Computed values

Q: What does hybrid DFT (HSE06) give for a (010)-oriented Ca3 In3 Mg2 surface (Immm) (film thickness 4.9 Å) (remark: doubtful)?
A: The DOS within ~0.2 eV of EF is 0.286 states/eV per atom.